Computed values

- Ga3O9ScY2 in P6_3: HSE06 ΔH_mix relative to YGaO3 (P63cm) and ScGaO3 (P63cm) -0.370 meV per atom